Computed values

crystal & system & theory & remark & result \\
\hline
amorphous 2:2:1 indium-gallium-zinc oxide & O atom (bonded to 2 Ga and 1 Zn; 3.71 Å from the defect) at interstitial H (charge -1; as H on metal; nearest metals In at 1.8 Å, Ga at 2.7 Å, In at 2.9 Å, Ga at 3.3 Å and Ga at 3.7 Å) & DFT-r2SCAN & such values missed their lab check; a learned potential made the glass; usually not the lowest form at this charge; includes a lasting rearrangement of the glass & C_Q (e²qQ/h) of ¹⁷O 5.50 MHz; quadrupole asymmetry parameter η 0.58 \\
amorphous 1:3:2 indium-gallium-zinc oxide & O atom (bonded to 1 In, 1 Ga and 1 Zn; 3.45 Å from the defect) at an O vacancy (charge 0; the missing O was bonded to 2 In, 1 Ga and 1 Zn; nearest metals In at 1.8 Å, In at 1.9 Å, Ga at 2.2 Å, Zn at 2.5 Å and Ga at 3.6 Å) & DFT-r2SCAN & such values missed their lab check; a learned potential made the glass & C_Q (e²qQ/h) of ¹⁷O 4.85 MHz; quadrupole asymmetry parameter η 0.68 \\
InGaZnO$_{4}$ in a low-density amorphous state at 5.24 g/cm³ & O atom (bonded to 2 In and 1 Ga; to 1 In, 1 Ga and 1 Zn without the defect; 3.01 Å from the defect) at an O vacancy holding two H (charge +2; as one H on metal and a hydroxyl; the missing O was bonded to 2 In and 2 Zn; nearest metals Zn at 1.9 Å, Zn at 2.0 Å, In at 2.3 Å, In at 2.7 Å and Ga at 3.5 Å) & HSE06 on r²SCAN geometries & such values missed their lab check; a learned potential made the glass & C_Q (e²qQ/h) of ¹⁷O 4.24 MHz \\
amorphous 1:2:1 indium-gallium-zinc oxide & O atom (bonded to 1 In, 1 Ga and 1 Zn at 1.85 to 2.15 Å), defect-free, quenched sample 1 & r²SCAN with semicore states & such values missed their lab check; a learned potential made the glass & C_Q (e²qQ/h) of ¹⁷O 5.84 MHz \\
amorphous 2:1:2 indium-gallium-zinc oxide & O atom (bonded to 2 Ga and 1 Zn at 1.81 to 2.01 Å), defect-free, quenched sample 1 & r²SCAN with semicore states & such values missed their lab check; a learned potential made the glass & C_Q (e²qQ/h) of ¹⁷O -4.86 MHz \\
amorphous 1:3:6 indium-gallium-zinc oxide & O atom (bonded to 2 Ga and 2 Zn at 1.85 to 2.28 Å), defect-free, quenched sample 1 & r²SCAN with semicore states & such values missed their lab check; a learned potential made the glass & C_Q (e²qQ/h) of ¹⁷O 4.02 MHz \\
amorphous 1:4:1 indium-gallium-zinc oxide & O atom (bonded to 3 In at 2.03 to 2.10 Å), defect-free, quenched sample 2 & LAK on r²SCAN geometries & such values missed their lab check; a learned potential made the glass & C_Q (e²qQ/h) of ¹⁷O 5.76 MHz \\
amorphous 2:1:1 indium-gallium-zinc oxide & O atom (bonded to 1 In, 1 Ga and 1 Zn; 3.76 Å from the defect) at interstitial H (charge -1; as a hydroxyl; nearest metals Ga at 2.4 Å, Zn at 2.5 Å, In at 2.6 Å, Zn at 2.7 Å and Ga at 3.1 Å) & LAK on r²SCAN geometries & such values missed their lab check; a learned potential made the glass; metals trap two of the electrons, and in HSE06 such forms are almost never as stable as charge +1; includes a lasting rearrangement of the glass & C_Q (e²qQ/h) of ¹⁷O 4.31 MHz \\